transition-state theory on r2SCAN+rVV10 (no better than guessing on published processes) predicts that the initial uptake of RuO4 with no inhibitor on bare TiC(100) vs. a-SiO2, σ(OH) = 4.1 nm⁻² (precursor gas at 10 Pa) (remark: this method missed its lab check on sticking probabilities; first steps on ideal surfaces, not a film's selectivity; one patch of a glass that a learned potential made; the limits are for a further step that takes 1 s or no time; the slab has a lower form; this approach missed its lab check on selectivity; uptake on TiC(100) may be too high) has a lower limit of log10 of the uptake rate on TiC(100) over that on SiO2 (150 °C) of 11.3, a lower limit of log10 of the uptake rate on TiC(100) over that on SiO2 (250 °C) of 10.0, a lower limit of log10 of the uptake rate on TiC(100) over that on SiO2 (350 °C) of 9.1, a upper limit of log10 of the uptake rate on TiC(100) over that on SiO2 (150 °C) of 23.4, a upper limit of log10 of the uptake rate on TiC(100) over that on SiO2 (250 °C) of 22.0 and a upper limit of log10 of the uptake rate on TiC(100) over that on SiO2 (350 °C) of 21.1.